DFT-PBEsol gives the (100) surface of YAu2Ga2 (P4/nmm, #129) (8.5 Å thick film) (remark: doubtful: the cells may differ in a second way, such as a distortion that only some of them made, so their differences needn't come from the stated change) a WF of 4.07 eV. HISS predicts that a (100) film of CuAsSe2 (about 8 Å thick (on the ordered crystal's own axes), with Sb for the outermost As) has a computed minimum direct band gap of 1.425 eV. DFT-HSE06 predicts that V substituting for Sn in a sheet of TiSn2S6 (12.5% V) has an E_vac − E_VBM of 7.28 eV. SOGGA11 gives neutral Vac_Co in ZrCo3Si2 (P6/mmm, #191) (36-atom supercell, referenced to the pure elements) (remark: doubtful: it includes the strain energy of another functional's geometry) a formation enthalpy of 1.37 eV. DFT-PBEsol gives the (110) surface of Zr2Al3 (P4/m, #83) (9.4 Å thick film) a N(E) within ~0.2 eV of E_F of 0.792 states/eV per atom. DFT-HSE06 gives the (001) surface of VAu3 (P4/nmm, #129) (13.3 Å thick film) a computed band gap of 0.00 eV. MS0 gives an atomically thin sheet of InSbO3 (R-3, #148) (2 layers thick) a hole eff. mass (directional harmonic avg.) of 2.011 m₀. DFT-PBEsol predicts that Y2AgSn (P4/mmm) has a N(E) within ~0.4 eV of E_F of 0.801 states/eV per atom, a Hill-averaged shear modulus G_H of 24.93 GPa, a Young's modulus (Voigt–Reuss–Hill average) of 67.01 GPa, an elastic stiffness c11 of 109.3 GPa, an elastic stiffness c12 of 36.73 GPa and an elastic stiffness c13 of 66.80 GPa. r2SCAN+rVV10 gives TiBr2I (Cmcm, #63) (remark: doubtful) a spin polarization around the Fermi energy of 21.74 %. DFT-PBEsol gives the (010) surface of Pb5HgTe6 (C2/m, #12) (20.3 Å thick film) a CBM depth below vacuum of 4.38 eV. DFT-HSE06 predicts that the (100) surface of CaMg2Cu4 (I4/mmm, #139) (9.9 Å thick film) has a WF of 3.84 eV. DFT-r2SCAN predicts that the (100) surface of Mg2V3O8 (C2/m) (4.9 Å film) has a surface energy σ of 1.19 J/m². HSE12s gives a neutral As vacancy (site 6 of 6) in In2Ga5As6Sb (Imm2) (28-atom cell) (remark: doubtful) a net spin magnetisation per cell of 0.210 Bohr magnetons and a maximum local spin moment of 0.034 Bohr magnetons. HISS gives the (10-10) surface of PtAs (P63/mmc, #194) (10.1 Å thick film) (remark: doubtful) a N(E) within ~0.2 eV of E_F of 0.458 states/eV per atom. DFT (LDA) gives a sheet of CdBr2 (R-3m) (2 layers) a cleavage energy E_cl of 0.21 J/m². DFT-PBEsol gives Ti5Ru4Rh (P4/mmm, #123) a wavenumber of the lowest-lying optical phonon at the Brillouin zone centre (negative if imaginary) of 69.50 cm-1. DFT-r2SCAN gives Cd8P15Te (P1, #1) a cell parameter a of 7.562 Å, a unit-cell edge length b of 7.647 Å and a length of lattice vector c of 10.05 Å. DFT-r2SCAN predicts that the (010) surface of Ti2NbMo3 (Amm2) (8.7 Å film) has a nearest-neighbor distance averaged over all atoms of 2.625 Å, a film thickness (nucleus to nucleus) of 6.577 Å and a min. internuclear distance of 2.546 Å. HSEsol gives an atomically thin sheet of InSeF (C2/m, #12) (1-layer-thick film) a CBM depth below vacuum of 3.95 eV. DFT-r2SCAN gives the (10-10) surface of Sc3Pd2Cu (P-3m1, #164) (4.0 Å thick film) a nearest-neighbor distance averaged over all atoms of 2.610 Å, a film thickness (nucleus to nucleus) of 2.727 Å and a min. internuclear distance of 2.530 Å. SCAN+rVV10 gives the (001) surface of MoAl2 (Cmcm) (11.0 Å film) (remark: doubtful: it includes the strain energy of another functional's geometry) a surface energy σ of 2.60 J/m². DFT-HSE06 predicts that a neutral Sb-on-Ca antisite (3-fold site) in Ca5SbP2 (I4/mcm) (32-atom cell) has a N(E) within ~0.4 eV of E_F of 0.186 states/eV per atom. DFT-PBEsol predicts that Ti_Sc (14-fold site) in Sc3CoCu2 (P4/mmm, #123) (1/12 substitution) has a cell parameter a of 3.128 Å, a length of lattice vector c of 9.607 Å, an average distance from the dopant site to its 14 nearest neighbors of 2.827 Å and a relative change in volume per atom of -1.283 %. DFT-r2SCAN predicts that Cu_Ni in Y2NiZn (Fm-3m, #225) (Cu doping level: 25%) has a cell parameter a of 6.952 Å, an average distance from the dopant site to its 8 nearest neighbors of 3.030 Å and a relative change in volume per atom of 1.066 %.